DFT results

We ran vdW-DF on the (10-10) surface of wurtzite CuCl (P63mc) (13.2 Å film) and found that its surface formation energy is 0.1 J/m2.
We ran r2SCAN meta-GGA on the ordered In0.5Al0.5P(100) surface (Pmn21) (4.0 Å thick layer) and found that its average nearest-neighbour interatomic distance is 2.340 Å, its distance between the top and bottom atomic planes of the slab is 2.558 Å and its minimum interatomic distance is 2.289 Å.
We ran GGA-PBE on the (110) facet of sinoite (disilicon dinitride oxide) (9.4 Å thick layer) and found that its computed lowest direct band-gap energy E_dir is 3.895 eV.
When a neutral Zr vacancy in Zr2AlN (P63/mmc) (32-atom cell, from the pure elements) is calculated with GGA-PBEsol (remark: doubtful: it includes the strain energy of another functional's geometry), the ΔEf is 3.9 eV.